Computed values

* rhombohedral B2CaO6Y (space group R-3, rhombohedral), Al_B defect, 1 in 8: LDA (remark: doubtful: it includes the strain energy of another functional's geometry) ΔE_sub -0.8 eV
* hexagonal As3K2Mo3 (space group P-6m2, hexagonal), P_As defect (site 1 of 2), 1 in 12: r2SCAN ΔE_sub -0.1 eV
* Cu2ZnSiS4 (space group Pmn21), W substituting for Si, 1 in 4: PBEsol net spin magnetization integrated over the cell 2 μ_B
* Ge2Si5C (space group Cm), (010) surface, 5.5 Å film: r2SCAN (remark: doubtful: the cells may differ in a second way, such as a distortion that only some of them made, so their differences needn't come from the stated change) γ_surf 1.1 J/m^2